First-principles data

rev-vdW-DF2 predicts that SiH3SiHSiH3 on the Si-precovered (16.9 atoms nm⁻²), Si-terminated tetragonal MoSi2(112) surface (surface cell area 1.24 nm²) (remark: the surface itself rearranges; the layer rearranges into a lower form than its reference; the layer has a lower arrangement that the search missed) has a minimum Si-Si bond length between adsorbate and surface of 2.36 Å, a longest Si-H bond length in the adsorbate of 1.51 Å and an adsorbate Si–Si bond length of 2.36 Å. rev-vdW-DF2 predicts that SiFI3/CoSi(100) with mixed Co/Si termination has a minimum Si-Si bond length between adsorbate and surface of 2.50 Å, a smallest bond length between I of the adsorbate and Co of the surface of 2.53 Å, a length of the F–Si bond in the adsorbed state of 1.62 Å and a longest Si-I bond length in the adsorbate of 2.94 Å.